formula	case	method	remark	initial-state Zn 1s binding-energy shift (relative to its element's mean in the defect-free film) [eV]	initial-state Zn 1s binding-energy shift (relative to the same atom without the defect) [eV]
amorphous multicomponent oxide with In, Ga and Zn cations in a mole ratio of 2:1:3	Zn atom (bonded to 4 O; 2.68 Å from the defect) at interstitial H (charge -1; as H on metal; nearest metals Zn at 1.7 Å, Zn at 1.7 Å, Zn at 2.5 Å, Zn at 2.7 Å and In at 3.0 Å)	r2SCAN meta-GGA	not checked against measurements; a learned potential made the glass; usually not the lowest form at this charge; includes a lasting rearrangement of the glass; without the cell's charged background, about 0.2 eV higher per unit of positive charge; with the core hole its sign may differ	0.33	0.07
amorphous multicomponent oxide with In, Ga and Zn cations in a mole ratio of 1:3:6	Zn atom (with a share of the trapped electrons; neighbours O at 1.94, 1.95 and 2.01 Å; nearest metal In at 2.56 Å; 3.58 Å from the defect) at interstitial H (charge -1; as a hydroxyl; nearest metals Zn at 2.3 Å, Zn at 2.4 Å, Ga at 2.6 Å, Zn at 2.6 Å and In at 3.0 Å)	r2SCAN meta-GGA	not checked against measurements; a learned potential made the glass; metals trap two of the electrons, and in HSE06 such forms are almost never as stable as charge +1; includes a lasting rearrangement of the glass; without the cell's charged background, about 0.2 eV higher per unit of positive charge; with the core hole its sign may differ	0.36	0.39